Computed values

When the (11-20) surface plane of rhombohedral Sr2Ba5 (R-3m) (6.8 Å film) is calculated with HSE06, the N(E) within ~0.2 eV of EF is 1.026 states/eV per atom. We ran r2SCAN on the (11-20) surface plane of trigonal CrMoC (P3m1) (4.4 Å film) and found that its N(E) within ~0.2 eV of EF is 0.972 states/eV per atom. When AgCu2Al2 (P4/mbm) is calculated with LDA, the N(E) within ~0.2 eV of EF is 0.267 states/eV per atom. When the (110) surface plane of tetragonal AlZnCuNi (P4mm) (8.2 Å film) is calculated with r²SCAN+rVV10, the N(E) within ~0.2 eV of EF is 0.373 states/eV per atom. When the (10-10) surface plane of hexagonal Ga6YCa2 (P6/mmm) (19.0 Å film) is calculated with HSE06, the N(E) within ~0.2 eV of EF is 0.389 states/eV per atom. We ran PBEsol on the (010) surface plane of orthorhombic NiPd5GeSi2 (Amm2) (22.5 Å film) and found that its N(E) within ~0.2 eV of EF is 0.229 states/eV per atom. When a (110) thin film of GaZnMg4 (about 12 Å thick, with In for the outermost Ga) is calculated with HSE12 (remark: doubtful), the N(E) within ~0.2 eV of EF is 0.324 states/eV per atom. We ran PBEsol on L12 Ni3Pt (Pm-3m) and found that its N(E) within ~0.2 eV of EF is 1.631 states/eV per atom, its avg. Fermi velocity vF is 2.540 10⁵ m/s, its degree of spin polarisation around EF is -61.28 %, its maximum site-projected spin moment is 0.680 μ_B, its MAE per atom (> 0 for easy axis) is 0.000 meV/atom and its magnetocrystalline anisotropy constant K (K > 0 for an easy axis) is 0.000 MJ/m³.